DFT results

Crystal & Symmetry & Case & Method & Result & experiment \\
\hline
Sn$_2$STe & P4/mmm & at 0.5 GPa & DFT-PBE & lattice constant a 4.334 Å; c lattice constant 6.169 Å; density ρ 5.691 g/cm^3; average nearest-neighbour interatomic distance 3.064 Å; shortest center-to-vertex distance in the S coordination polyhedron 3.064 Å; first-shell S bond distance (max.) 3.085 Å & - \\
BN & P63/mmc & - & rVV10 & lattice constant a 2.516 Å; density ρ 2.248 g/cm^3; average nearest-neighbour interatomic distance 1.452 Å & a = 2.504, c = 6.66 Å (h-BN, 298 K, X-ray structural analysis), density 2.27 g/cm³ (h-BN) \\
Sb$_3$AsSe$_3$ & R3m & +1.2% uniaxial strain along [1-100] & PBE+D3(BJ) & lattice constant a 10.39 Å; c lattice constant 6.526 Å; density ρ 5.570 g/cm^3; average nearest-neighbour interatomic distance 2.486 Å; shortest center-to-vertex distance in the Se coordination polyhedron 2.407 Å; first-shell Se bond distance (max.) 2.591 Å & - \\
BaPbSn$_2$O$_6$ & Amm2 & +2% biaxial strain in the (001) plane & DFT-PBE & lattice constant a 8.488 Å; unit cell dimension b 6.003 Å; c lattice constant 5.854 Å; density ρ 7.549 g/cm^3; average nearest-neighbour interatomic distance 2.203 Å; shortest center-to-vertex distance in the Ba coordination polyhedron 2.906 Å & - \\
LiHfZr$_2$ & Pmm2 & at 1.5 GPa & DFT-PBEsol & lattice constant a 3.004 Å; unit cell dimension b 5.000 Å; c lattice constant 5.449 Å; density ρ 7.464 g/cm^3; average nearest-neighbour interatomic distance 3.004 Å; shortest center-to-vertex distance in the Hf coordination polyhedron 3.004 Å & - \\
TaWSSe$_3$ & P3m1 & +2.25% biaxial strain in the (0001) plane & PBE+D3(BJ) & lattice constant a 3.391 Å; c lattice constant 12.45 Å; density ρ 8.488 g/cm^3; average nearest-neighbour interatomic distance 2.539 Å; shortest center-to-vertex distance in the W coordination polyhedron 2.452 Å; first-shell W bond distance (max.) 2.567 Å & - \\
Pt$_2$GeSi & Pmma & +1% biaxial strain in the (001) plane & DFT-r2SCAN & lattice constant a 4.999 Å; unit cell dimension b 5.005 Å; c lattice constant 4.962 Å; density ρ 13.13 g/cm^3; average nearest-neighbour interatomic distance 2.456 Å; shortest center-to-vertex distance in the Ge coordination polyhedron 2.455 Å & - \\
TaSiAs & P4/nmm & - & DFT-PBEsol & lattice constant a 3.482 Å; c lattice constant 7.858 Å; density ρ 9.901 g/cm^3; average nearest-neighbour interatomic distance 2.598 Å; shortest center-to-vertex distance in the Ta coordination polyhedron 2.653 Å; first-shell Ta bond distance (max.) 2.795 Å & a = 3.499, c = 7.857 Å (tetragonal) \\
Sn$_2$S$_3$Se & Imm2 & +0.75% biaxial strain in the (001) plane & DFT-r2SCAN & lattice constant a 7.481 Å; unit cell dimension b 7.582 Å; c lattice constant 10.47 Å; density ρ 4.613 g/cm^3; average nearest-neighbour interatomic distance 2.597 Å; shortest center-to-vertex distance in the Sn coordination polyhedron 2.570 Å & - \\
InGaZnO4 & R3m & +2% biaxial strain in the (0001) plane & DFT-PBEsol & lattice constant a 3.384 Å; c lattice constant 25.29 Å; density ρ 6.234 g/cm^3; average nearest-neighbour interatomic distance 1.990 Å; shortest center-to-vertex distance in the O coordination polyhedron 1.932 Å; first-shell O bond distance (max.) 2.216 Å & InGaZnO4 (R-3m): density 6.1 g/cm³ (single crystal, epitaxial film, X-ray reflectivity) \\
MgCoO2 & R-3m & at 2 GPa & DFT-PBEsol & lattice constant a 2.929 Å; c lattice constant 14.65 Å; density ρ 5.271 g/cm^3; average nearest-neighbour interatomic distance 2.075 Å; shortest center-to-vertex distance in the Mg coordination polyhedron 2.064 Å; first-shell Mg bond distance (max.) 2.064 Å & - \\
titanium ditelluride & - & 2D form & DFT (LDA) & lattice constant a 3.626 Å; average nearest-neighbour interatomic distance 2.720 Å; vertical distance between the top and bottom atoms 3.474 Å & - \\